Computed values

| Crystal | Space group | Method | Cell volume per atom [A^3/atom] |
|---|---|---|---|
| Ta2CO | P4/mmm, No. 123 | HSE06 hybrid DFT | 10.9 |